{"compound": "diamond cubic Si", "space_group": "Fd-3m", "system": "Bi on Si's site next to interstitial F, charge 0, C3v symmetry", "method": "PBEsol at r2SCAN's lattice", "F–Si bond length at the defect (64-site supercell, single k-point) [Å]": 1.746}